Calculated properties

| compound | space group | system | method | remark | result | expt. |
|---|---|---|---|---|---|---|
| rhombohedral Pb₂MgSn₂Se₅ | R3̄m, No. 166 | - | PET-OMat-S (machine-learned potential) | - | formation energy -0.62 eV per atom | - |
| V9Mo4 | R-3m | - | PET-OMat-S (machine-learned potential) | - | volume 14.3 Å³ per atom | - |
| monoclinic AlGaPSb | Pm, No. 6 | - | r2SCAN | - | formation energy -0.36 eV per atom | - |
| tetragonal CuFeBi | P4/nmm, No. 129 | - | PBEsol | - | elastic constant C13 64.14 GPa; elastic constant C33 113.0 GPa; elastic constant C44 44.53 GPa; largest spin moment on one atom 2.468 μB; orbital moment of the most magnetic element 0.116 μB; Poisson's ratio (Hill average) 0.309 | - |
| monoclinic CuNCO | P2₁/m, No. 11 | -1.5% equibiaxial strain in (001) | GW (G0W0@HSE06) | - | calculated smallest direct gap 4.995 eV | - |
| rhombohedral Nb₄AlC₂ | R3̄m, No. 166 | - | r2SCAN | - | volume 14.5 Å³ per atom | - |
| trigonal InGa₃P₄ | P3m1, No. 156 | -2% equibiaxial strain in (101̄0) | GAM | - | electron effective mass 0.22 electron masses | - |
| cubic CoAu₃ | Pm3̄m, No. 221 | - | HSE06 | not the ground state | bulk modulus 144 GPa | - |
| orthorhombic NbNi₂ | Immm, No. 71 | - | r2SCAN | - | lattice constant a 2.755 Å; lattice constant b 3.541 Å; lattice constant c 7.883 Å; density 9.084 g/cm³; mean distance to the nearest neighbour 2.569 Å; shortest distance from Ni to its first shell of neighbours 2.560 Å | - |
| trigonal Hf₄TiSe₈Te₂ | P3m1, No. 156 | - | LDA | - | density of states within about 0.4 eV of the Fermi level 0.296 states/eV per atom | - |
| TiSe3 | Cmcm | -1.2% biaxial strain in the (010) plane | r2SCAN+D3(BJ) | - | volume 21.4 Å³ per atom | - |
| tetragonal Sc₄WMn₅ | P4/mmm, No. 123 | magnetic moments reversed on every other (100) plane | HSE06 | doubtful: it includes the strain energy of another functional's geometry | energy relative to the ferromagnetic start 17.71 meV per Mn atom | - |
| rhombohedral Ge₃Si₁₃ | R3m, No. 160 | - | PBEsol | - | formation energy 0.01 eV per atom | - |
| ε1-Cu3Ge | Pmmn | - | r2SCAN | - | density of states within about 0.2 eV of the Fermi level 0.263 states/eV per atom | - |
| triclinic In₃Ga₃NP₄As | P1, No. 1 | -1.5% equibiaxial strain in (010) | r2SCAN | - | energy relative to the unstrained cell 4.810 meV/atom; mean in-plane stress, positive in tension -2.428 GPa | - |
| rhombohedral Cu₆Si | R3̄m, No. 166 | - | r2SCAN | - | density of states within about 0.2 eV of the Fermi level 0.272 states/eV per atom | - |
| rhombohedral MgCdZn₂O₄ | R3m, No. 160 | +1% equibiaxial strain in (112̄0) | PBEsol | - | hole mass (harmonic mean over directions) 0.427 m_e; energy relative to the unstrained cell 1.439 meV/atom; mean in-plane stress, positive in tension 1.963 GPa | - |
| orthorhombic MgHg₂Zn₃Te₆ | Pmm2, No. 25 | at a pressure of 1 GPa | HSE06 | - | longest distance from Te to its first shell of neighbours 2.805 Å; change in volume -2.177 % | - |
| tetragonal Co₃Al₂ | P4/mmm, No. 123 | - | MACE-MPA-0 (machine-learned potential) | - | bulk modulus 190 GPa | - |
| tetragonal HgInGa₄Se₈ | P4̄2m, No. 111 | - | TASK | - | density of states within about 0.4 eV of the Fermi level 0.314 states/eV per atom | - |
| Sr3ZnTaNbO9 | P3m1 | - | evGW0@r2SCAN | - | calculated band gap 5.20 eV | - |
| orthorhombic IrIn₂BiO₈ | Cmmm, No. 65 | - | vdW-DF2 | - | density of states within about 0.4 eV of the Fermi level 0.261 states/eV per atom; spin polarisation near the Fermi level 15.99 %; largest spin moment on one atom 0.813 μB | - |
| FeAl5 | P-62m | spins ferromagnetic | WC | - | magnetic moment 0.00 μB per atom | - |
| trigonal SnV₃S₅Te₃ | P3m1, No. 156 | - | r2SCAN+D3(BJ) | - | formation energy -0.61 eV per atom | - |
| Ta5Mn4Co | P4/mmm | at 16 GPa | PBEsol | - | calculated band gap 0.00 eV | - |
| YMgAsO | P4/nmm | - | HSE06 | - | calculated smallest direct gap 1.896 eV; hole mass (harmonic mean over directions) 0.450 m_e | - |
| monoclinic Cd₄S₂SeTe | C2, No. 5 | - | PET-MAD-S 1.6+D3(BJ) (machine-learned potential) | - | transverse speed of sound in a polycrystal 1.642 km/s; elastic Debye temperature 181.7 K | - |
| marcasite-type iridium pernitride | - | - | PBEsol | - | formation energy 0.25 eV per atom | - |
| hexagonal trimanganese silicide | P6₃/mmc, No. 194 | 120° spin configuration | HSE06 | - | density of states within about 0.2 eV of the Fermi level 0.177 states/eV per atom; largest spin moment on one atom 3.221 μB | Mn3Si (Heusler type, Fm-3m): ordered moment = 2 μB (for Mn, Mn I site, approximate) |
| rhombohedral Cd₆S₅Te | R3, No. 146 | at a pressure of 3 GPa | Stillinger-Weber (force field) | - | volume 25.0 Å³ per atom | - |
| Pt5Cu | P-62m | - | SevenNet-l3i5 (machine-learned potential) | - | bulk modulus 206 GPa | - |
| trigonal CaYPd₂Sn₂ | P3̄m1, No. 164 | - | PET-MAD-S 1.6 (machine-learned potential) | - | bulk modulus 60 GPa | - |